First-principles data

Formula & Space group & Functional & D(E$_{F}$) with spin-orbit interaction [per eV per atom] \\
\hline
La3Au4Ge2 & C2/m & r2SCAN & 0.24 \\